{"formula": "ScPt5Sb", "sg": "P4/mmm", "case": "+2.4% uniaxial strain along [100]", "xc": "DFT-HSE06", "calculated band-gap energy [eV]": 0.00}
{"formula": "LaInS2 (lanthanum indium sulfide)", "sg": "R-3m, #166", "case": "(0001) in-plane biaxial strain of -3%", "xc": "GW (G₀W₀@PBEsol)", "calculated band-gap energy [eV]": 2.03}
{"formula": "Cs2GeF2Br2Cl2", "sg": "Fmmm, #69", "xc": "LC-ωPBE", "calculated band-gap energy [eV]": 9.35}
{"formula": "NbSi2 (niobium silicide)", "sg": "Cmcm, #63", "xc": "HSE12s+SOC", "calculated band-gap energy [eV]": 0.00, "expt.": "NbSi2 (phase not stated): band gap = 0 eV (metallic, no gap)"}